Task: estimate the rev-vdW-DF2 result for the band of the Si-O stretch of OH bonded to Mo and Si (mixed with the bend of OH bonded to Si; motion of the slab's own bonds; 2 modes per cell) at the reacting site after the step Mo(CO)6 → Mo(CO)5* + CO on low-cristobalite SiO₂(101) (single-silanol coverage: 4.9 nm⁻²) (cell area 1.6 nm²) (remark: not checked against measurements; the product may have lower forms).
Answer: surface-normal component of the infrared intensity per cell 130 km/mol